Simulation summary

Mo(110) (clean surface), surface Mo atom (bonded to H and 10 Mo, and to C of the adsorbate; level with the adsorbate-free surface's top heavy atom; one of 3 alike) beside intact adsorbed Hf(MeCp)2Me(OMe), coverage 0.65 per nm² | r2SCAN on r2SCAN+rVV10 geometries (remark: partly dissociated, with a bond stretched by over 18%; at best metastable, as a reacted form is lower) | Mo Bader charge (ground state) 0.10 e | Bader charge on core-ionised Mo, counting the hole's positive charge -0.34 e | range of initial-state Mo 3d5/2 core-level shifts among like atoms (max − min) 0.15 eV